| Formula | Space group | Case | Functional | Remark | Result |
|---|---|---|---|---|---|
| methylated a-SiO$_2$ slab modeling SiOCH, bearing 2.8 Si-CH$_3$ groups and 1.4 OH groups per nm² | - | reaction O-H* + Hf(OiPr)4 → O-Hf(OiPr)3* + iPrOH (Hf(OiPr)4 = tetraisopropoxohafnium), 1.45 nm² cell | ωB97M-V//r2SCAN+rVV10 | r2SCAN+rVV10 missed its lab check on barriers; one patch of a glass that a learned potential made; the slab may have a lower form | activation barrier (from the adsorbed state) 0.32 eV; transition-state energy (relative to the separated reactants) -1.25 eV |
| m-hafnium oxide | - | H interstitial ($\mathrm{H_{i}}$), charge -1 | DFT (r2SCAN) | - | Bader charge of O (mean over 2 atoms 2.7 Å from the defect's centre) -1.35 e; Bader charge of O (one atom 2.8 Å from the defect's centre) -1.30 e; Bader charge of Hf (one atom 3.1 Å from the defect's centre) 2.64 e; Bader charge of Hf (mean over 2 atoms 3.2 Å from the defect's centre) 2.65 e; Bader charge of O (one atom 3.6 Å from the defect's centre) -1.29 e; Bader charge of O (one atom 3.9 Å from the defect's centre) -1.35 e |
| elementary step Al(CH$_3$)$_2$Br* + * → Al(CH$_3$)Br* + CH$_3$* on Mo(111) | - | - | harmonic transition-state theory on r2SCAN+rVV10//rev-vdW-DF2 | the same calculation in rev-vdW-DF2 missed its lab check on barriers | log10 of the forward rate constant in s⁻¹ (200 °C) 7.3; log10 of the forward rate constant in s⁻¹ (300 °C) 8.2; log10 of the forward rate constant in s⁻¹ (400 °C) 8.8; log10 of the backward rate constant in s⁻¹ (300 °C, per site at unit coverages) 8.4; log10 of the reaction probability per collision from the gas (300 °C) 0.0 |
| single Rh adatom on 1 ML pseudomorphic Rh/Cu(111) | - | - | r2SCAN+rVV10 | not checked against measurements; the slab's magnetism may be an artefact; the added element's arrangement is assumed | hopping diffusion barrier in the easiest direction 0.094 eV |
| clean Si(001)-2×1 | - | band of the Ge-Si stretch of SiH3 bonded to Ge (mixed with the motion of the slab's own bonds; one mode per cell) at the reacting site after the step SiH4(g) → SiH3* + H* (at neighbouring atoms of two dimers in one row (bare Si and bare Ge)), 2.4 nm² cell | r2SCAN+rVV10 | the product may have lower forms | mean length of the stretching bonds 2.372 Å; Cartesian force constant between the bond's two atoms (along the bond) 8.5 eV/Å² |
| bare TiN(100) | - | inhibitor layer of bis(dimethylamino)dimethylsilane (bound by SiMe2(NMe2)2 → SiC4H12N* + C2H6N*), 1.78 nm² cell | r2SCAN+rVV10 | this method missed its lab check on layers' densities and losses | reaction energy per added molecule (from 0 to 0.6 per nm²) -1.53 eV; reaction energy per added molecule (from 0.6 to 1.1 per nm²) -1.59 eV; reaction energy per added molecule (from 1.1 to 1.7 per nm²) 0.96 eV |
| TiF$_4$ adsorbed on the Si-terminated C54 TiSi$_2$(111) surface | - | - | rev-vdW-DF2 | - | Ti-F bond length within the adsorbate 1.76 Å |
| NO* on Ru(0001) | - | - | rev-vdW-DF2 | this method missed its lab check on binding energies | harmonic free energy of adsorption at 10 Pa (200 °C) -1.64 eV; harmonic free energy of adsorption at 10 Pa (300 °C) -1.39 eV; harmonic free energy of adsorption at 10 Pa (400 °C) -1.14 eV |
| F_O in amorphous In-Ga-Zn-O (In:Ga:Zn = 3:1:1) | - | charge +1, as a fluoride ion, with F bonded to Zn at 2.15 Å, In at 2.21 Å, In at 2.33 Å | DFT (r2SCAN) | a learned potential made the glass | highest harmonic wavenumber of the defect's atoms, with the host held 319 cm-1; Bader charge of that F -0.81 e |
| aluminum (Al) | Fm$\bar{3}$m | cleavage along a (111) plane doped with In at Al sites, 3.63 In per nm² or 1 per 4 primitive cells of the plane, neutral cell, cut between atomic planes 2.30 Å apart | DFT (r2SCAN) | - | rigid separation energy (at a rigid opening of 0.25 Å) 0.126 J/m²; rigid separation energy (at a rigid opening of 0.45 Å) 0.323 J/m²; rigid separation energy (at a rigid opening of 0.65 Å) 0.528 J/m²; rigid separation energy (at a rigid opening of 0.9 Å) 0.752 J/m²; rigid separation energy (at a rigid opening of 1.4 Å) 1.074 J/m²; rigid separation energy (at a rigid opening of 2.2 Å) 1.339 J/m² |
| amorphous In$_2$O$_3$ (a-In$_2$O$_3$) | - | O atom (bonded to 4 In; 2.68 Å from the defect) at an O vacancy holding two H (charge 0; as two H on metals; the missing O was bonded to 4 In; nearest metals In at 2.0 Å, In at 2.1 Å, In at 2.9 Å, In at 3.2 Å and In at 3.6 Å) | DFT (r2SCAN) | such values missed their lab check; a learned potential made the glass; the structure isn't a minimum in HSE06 | quadrupole coupling C_Q of ¹⁷O -2.17 MHz; field-gradient asymmetry η 0.87 |
| the gas-phase dissociative ionization e⁻ + (COF)2 → FCO⁺ + FCO + 2 e⁻ | - | parent molecule: oxalyl fluoride | r2SCAN-D4//ωB97X-D3(BJ) | - | thermochemical threshold energy at 0 K 12.95 eV |
| otherwise hydrogen-terminated Si(001) 2x1 surface | - | reaction SiH4(g) → SiH3* + H* (dissociative adsorption) at the two atoms of one dimer (bare Ge and bare Ge), 2.36 nm² cell | transition-state theory on HSE06-D3(BJ)//r2SCAN+rVV10 | r2SCAN+rVV10 missed its lab check on barriers | log10 of the rate constant of crossing the barrier in s⁻¹ (from the adsorbed state, 800 °C) 9.6; log10 of the rate constant of crossing the barrier in s⁻¹ (from the adsorbed state, 1000 °C) 10.0 |
| amorphous In-Ga-Zn oxide (In:Ga:Zn = 1:3:2) | - | 96 O atoms, defect-free, quenched sample 4 | LAK on r2SCAN geometries | such values missed their lab check; a learned potential made the glass | mean size of the quadrupole coupling C_Q of ¹⁷O (over all) 4.13 MHz; mean size of the quadrupole coupling C_Q of ¹⁷O (over the 69 bonded to 3 metals) 4.76 MHz; mean size of the quadrupole coupling C_Q of ¹⁷O (over the 27 bonded to 4 metals) 2.53 MHz |
| dissociative electron attachment to gas-phase SnBrI$_3$ yielding I⁻ and SnBrI$_2$ | - | - | ωB97M-V//ωB97X-D3(BJ) | not checked against measurements | thermochemical threshold energy at 0 K -0.70 eV |
| a-Al$_2$O$_3$-coated a-InGaZnO$_4$ | - | O atom (bonded to 3 Al at 1.74 to 1.90 Å; 2.5 Å from the defect's centre; 5.1 Å into the amorphous Al2O3 from the interface) at an O vacancy (charge 0; 5.1 Å into the amorphous Al2O3 from the interface) in a stack | PBEsol ΔSCF on HSE06 geometries | atoms' shifts narrowly missed their lab check; one small model of the interface; the band offset between the layers probably has the wrong sign | core-level O 1s binding-energy shift (relative to the mean line inside the amorphous InGaZnO4 without the defect) -0.01 eV; initial-state part of the O 1s shift (relative to the mean line inside the amorphous InGaZnO4 without the defect) -1.12 eV; final-state (screening) part of the O 1s shift (relative to the mean line inside the amorphous InGaZnO4 without the defect) 1.11 eV |